DFT results

| compound | space group | case | method | remark | incompressibility [GPa] | experiment |
|---|---|---|---|---|---|---|
| NiPtAgCuAl4 | No. 25 | - | SevenNet-l3i5 (machine-learned potential) | - | 115 | - |
| SrCaNI | No. 164 | - | GGA-PBEsol | - | 51 | - |
| Fe2Pt7 | No. 69 | - | GGA-PBEsol | - | 259 | - |
| RbClF6 | No. 166 | - | SevenNet-0 (machine-learned potential) | doubtful: it relaxed to a cell whose proportions differ from the given one's by over 8% | 9 | - |
| Nb5Bi | No. 65 | - | PET-OMat-S (machine-learned potential) | - | 154 | - |
| CrRh2 | No. 62 | - | MACE-MPA-0 (machine-learned potential) | - | 224 | - |
| ordered NaIn0.5Ga0.5Se2 | No. 82 | - | r²SCAN | - | 29 | - |
| Y2CrRu2 | No. 71 | - | r²SCAN | - | 129 | - |
| Zr5Au3 | No. 123 | - | GGA-PBEsol | - | 136 | - |
| CrB-type YGe | - | - | PET-MAD-S 1.6 (machine-learned potential) | - | 71 | - |
| PtNi2Cu3 | No. 38 | - | EAM (force field) | - | 162 | - |
| A15 W | - | - | MACE-MPA-0 (machine-learned potential) | - | 292 | W (Im-3m): bulk modulus = 311.5 GPa |
| SrSiS3 | No. 221 | - | GGA-PBEsol | - | 77 | - |
| La3Rh2CdGa2 | No. 38 | - | GGA-PBEsol | - | 72 | - |
| YZr3N4 | No. 194 | - | GGA-PBEsol | - | 240 | - |
| MgHg2Te3 | No. 36 | - | PET-MAD-S 1.6+D3(BJ) (machine-learned potential) | - | 40 | - |
| Ba2AlO3Br | No. 129 | - | MACE-MPA-0 (machine-learned potential) | - | 27 | - |
| Zn3N2 | R-3c | - | N12 | - | 149 | - |
| SrLiBi | No. 187 | - | PET-MAD-S 1.6 (machine-learned potential) | - | 29 | - |
| TiNb3Ga4 | No. 25 | - | GGA-PBEsol | - | 160 | - |
| cubic antiperovskite Sr3SiO | No. 221 | - | vdW-DF-C09 | - | 55 | - |
| In3Ag2Co2Sb3 | P3m1 | on the lattice of In3Cu2Co2Sb3 | GGA-PBEsol | - | 131 | - |
| Cd3STe2 | No. 44 | - | vdW-DF2 | - | 34 | - |
| Mg3AuIn2 | No. 123 | - | MACE-MPA-0 (machine-learned potential) | - | 43 | - |
| NbZn2In | P4/mmm | on the lattice of NbZn2Al | GGA-PBEsol | - | 199 | - |
| K2ScH5 | No. 123 | in the K2AlH5 lattice | DFT-LDA | - | 38 | - |
| LuAgS2 | No. 109 | - | r²SCAN | - | 74 | - |
| ordered Cd0.25Mg0.5Zn0.25S | No. 156 | - | optPBE-vdW | - | 57 | - |
| ordered Cs0.5Rb0.5MgSb0.75As0.25 | No. 107 | in the Cs2K2Mg4Sb3As lattice | HSE | - | 21 | - |
| Ni7Ge | P-6m2 | - | SevenNet-l3i5 (machine-learned potential) | - | 196 | - |
| ordered NbTiRuAl0.75Ga0.25 | No. 215 | - | PET-OMat-S (machine-learned potential) | - | 167 | - |
| Au3Ge | No. 44 | - | GGA-PBEsol | - | 113 | - |